First-principles data

| Crystal | Space group | Method | Remark | Total magnetic moment per atom [μ_B/atom] |
|---|---|---|---|---|
| PuCo3 | No. 166 | rVV10 | doubtful | 0.41 |